Simulation summary

| Crystal | Symmetry | Method | Remark | Energy of mixing ΔE<sub>mix</sub> (reference states: SbNO and AsNO, both in space group Cc) [meV per atom] |
|---|---|---|---|---|
| Sb<sub>3</sub>AsN<sub>4</sub>O<sub>4</sub> | P1 | r2SCAN+D4 | doubtful: it includes the strain energy of another functional's geometry | -0.912 |